Simulation summary

Al3As2Sb (P3m1), on the lattice of Ga3As2Sb
functional: GGA-PBEsol
reciprocal of the direction-averaged inverse hole effective mass: 0.272 mₑ

Sc3In2N5 (I4/mmm), +0.75% biaxial strain in the (110) plane
functional: GGA-PBEsol
remark: doubtful: the gap is so narrow that the bands may be inverted
reciprocal of the direction-averaged inverse hole effective mass: 0.475 mₑ

Mg2SnGeO4 (Cm)
functional: LDA
reciprocal of the direction-averaged inverse hole effective mass: 1.143 mₑ

ZrSi3C4 (P3m1)
functional: GGA-PBE
reciprocal of the direction-averaged inverse hole effective mass: 0.459 mₑ